With PET-MAD-S 1.6 (machine-learned potential), we obtain for tetragonal Ca1 O8 V2 Zr1 (I-4m2) an average volume per atom of 13 Å³/atom.
With r²SCAN+SOC, we obtain for hexagonal Au2 Mg1 Sc1 (P6_3/mmc) an average volume per atom of 19 Å³/atom.